| formula | space group | system | method | remark | surface energy γ [J/m²] |
|---|---|---|---|---|---|
| Ba2Mn2O5 | C2 | (101) facet | r2SCAN meta-GGA | - | 1.00 |
| Li3WO4(OH) | Cc | (100) facet | r2SCAN meta-GGA | - | 0.71 |
| NaCa2YFe2Nb2O12 | Cc | (110) facet | r2SCAN meta-GGA | may be polar | 1.26 |
| ordered ZnGaAlAs2Se0.5S0.5 | P3m1 | (11-21) facet | r2SCAN meta-GGA | - | 0.79 |
| Fe14CoGe | Cmmm | (110) facet | r2SCAN meta-GGA | - | 2.40 |
| SrYCuFeO5 | P4/nmm | (111) facet | r²SCAN+U | - | 1.06 |
| As2TeSeS | P21/m | (201) surface | r²SCAN+rVV10 | - | 0.19 |
| β-BBO (BaB2O4) | - | (01-12) facet | r2SCAN meta-GGA | - | 0.48 |
| RbCuMnSe2 | I-4m2 | (001) facet | r2SCAN meta-GGA | may be polar | 0.82 |
| CoPd5Si2 | P2_1/m | (011) facet | r2SCAN meta-GGA | - | 1.52 |
| CaIn2Sb2 | R-3m | (0001) facet | r²SCAN+rVV10 | - | 0.74 |
| MnSi | P2_1/c | (001) facet | r2SCAN meta-GGA | - | 1.43 |